[r2SCAN on HSE06 geometries] boron nitride (BN) (F-43m, No. 216), O_{N}–Vac_{N}, charge +1, spin 1/2, about Cs symmetry, nucleus: B with 4 N at 1.54 to 1.57 Å, 2.3 Å from the atom with the most spin, mean of 2 alike (remark: this charge is never the stable one; in a test radical the isotropic part was over 25% off the all-electron value): ¹¹B isotropic HFCC = 16.7 MHz, ¹¹B anisotropic hyperfine constant b (A∥ = a + 2b) = 0.88 MHz